First-principles data

Within DFT-r2SCAN, In3Al6CN8 (P1) (far pair) is found to have a shortest C–C distance of 4.599 Å.